## Al2RhRu2Nb (#10)
rev-vdW-DF2 results
computed E_gap: 0.00 eV

## PbGe2Te3 (#8)
HSE12 results
computed E_gap: 1.02 eV

## Ti4GeC2S (#187)
HSEsol results
computed E_gap: 0.00 eV

## chalcopyrite-type CuPN2, ε_biax = -2.4% in the (110) plane, all other strains zero
r2SCAN-L results
elastic strain energy: 19.98 meV atom⁻¹
mean in-plane stress (negative in compression): -13.97 GPa

## calcium fluoride (#136)
RPA@r2SCAN results
relative energy (fluorite-type polymorph taken as zero): 81.00 meV atom⁻¹

## TeSe2 (C2/m), +1% uniaxial strain along [001]
r2SCAN+D3(BJ) results
remark: without LO-TO splitting
highest-frequency Γ mode without LO–TO splitting: 221 cm-1

## γ'-molybdenum monocarbide (#194), under 12 GPa pressure
DFT (PBEsol) results
lowest optical-branch frequency at the BZ center (negative for an imaginary mode): 157.6 cm-1

## SnHfSe4 (#164), SL with (m, n) = (1, 1)
r2SCAN+rVV10 results
volume per atom: 25.8 A^3/atom

## Pd2TaHf3Sb6 (#42)
DFT (PBEsol) results
bulk modulus K: 121 GPa

## LaSbAs (#187)
r2SCAN+D3(BJ) results
formation energy from the elements: -0.84 eV/atom

## Ag6AsPS8 (#6), ε_[100] = -2.4%, uniaxial
hybrid DFT (HSE06) results
remark: without LO-TO splitting
highest-frequency Γ mode without LO–TO splitting: 535 cm-1

## Hf3Se2S3Te (#1)
DFT (LDA) results
remark: doubtful: it includes the strain energy of another functional's geometry
mixing energy relative to Hf3Se5Te and Hf3S5Te in the R3 structure: -0.769 meV atom⁻¹

## YW5 (P2/m)
DFT (PBEsol) results
mean density of states in a window of roughly ±0.4 eV centred on E_F: 0.642 states/eV per atom
frequency of the highest optical mode at Γ in the computed cell: 256.4 cm-1

## SbInO3 (#33)
MACE-MPA-0+D3(BJ) (machine-learned potential) results
formation energy from the elements: -1.61 eV/atom

## Zn2Cd3Se3STe (#8)
DFT (r2SCAN) results
volume per atom: 26.6 A^3/atom

## AlGa3Sb4 (#38)
DFT (PBEsol) results
lowest optical-branch frequency at the BZ center (negative for an imaginary mode): 40.89 cm-1
κ_l,avg (300 K): 27.58 W/m-K
mean κ_lat of the monoisotopic crystal at T = 300 K: 28.15 W/m-K

## L21 AlCu2Ti
hybrid DFT (HSE06) results
computed E_gap: 0.00 eV

## VTa2HfC2 (#6)
r2SCAN+SOC results
formation energy from the elements: -0.64 eV/atom

## Ru2YP2 (#139)
SG4 results
mean density of states in a window of roughly ±0.2 eV centred on E_F: 0.382 states/eV per atom

## ZrCdIn2 (P4/mmm)
hybrid DFT (HSE06) results
bulk modulus K: 87 GPa

## Zn2MgSSe2 (#119), ε_biax = +3% in the (100) plane, all other strains zero
DFT (r2SCAN) results
elastic strain energy: 17.42 meV atom⁻¹
mean in-plane stress (negative in compression): 3.956 GPa

## Al3In2P4Sb (#160), (11-20) in-plane biaxial strain of +2%
DFT (LDA) results
volume per atom: 24.2 A^3/atom

## ZrHf4S9Te (#156), uniaxial strain ∥ [11-20]: +3%, transverse dimensions constant
r2SCAN+D3(BJ) results
mean density of states in a window of roughly ±0.4 eV centred on E_F: 0.190 states/eV per atom
elastic strain energy: 8.409 meV atom⁻¹
uniaxial stress (+ tensile, − compressive): 3.848 GPa

## bismuth selenobromide (#11), shear strain of +2.25% between the [010] and [100] directions
DFT (LDA) results
lowest optical-branch frequency at the BZ center (negative for an imaginary mode): 28.94 cm-1

## Ca2N2F (C2/c), on the lattice of Ba2N2F
DFT (r2SCAN) results
lowest optical-branch frequency at the BZ center (negative for an imaginary mode): 24.85 cm-1

## full-Heusler SnRu2Zr, (001) in-plane biaxial strain of -0.5%
hybrid DFT (HSE06) results
remark: doubtful
computed E_gap: 0.45 eV

## Fe2NaIO6 (#146)
DFT (r2SCAN) results
harmonic average of the effective mass of holes over crystal directions: 1.500 mₑ
highest spin moment of any atom: 3.886 Bohr magnetons

## MgCd2S2Te (#156)
DFT (PBEsol) results
volume per atom: 27.0 A^3/atom

## In3Co2Zr3 (#189)
DFT (PBEsol) results
stiffness matrix element C33: 177.5 GPa
stiffness matrix element C44: 74.08 GPa
VRH Poisson's ratio: 0.288
polycrystalline longitudinal sound velocity: 5.053 km/s
transverse wave speed c_T in a polycrystalline solid: 2.759 km/s
Debye temperature (elastic): 347.4 K

## AuSrAs (#187)
SevenNet-l3i5 (machine-learned potential) results
volume per atom: 25.8 A^3/atom

## GaAl2Zn6V3 (#12), (001) in-plane biaxial strain of -0.75%
PET-OMat-S (machine-learned potential) results
elastic strain energy: 1.337 meV atom⁻¹
mean in-plane stress (negative in compression): -2.015 GPa

## Pt3HfMg2 (#123)
r2SCAN+SOC results
formation energy from the elements: -0.95 eV/atom